Calculations on Ni2CuAl (P4/mmm) with r²SCAN yield an elastic constant C11 of 280 GPa, an elastic constant C12 of 120 GPa, an elastic constant C13 of 166 GPa, an elastic constant C33 of 236 GPa, an elastic constant C44 of 146 GPa and an elastic constant C66 of 112 GPa.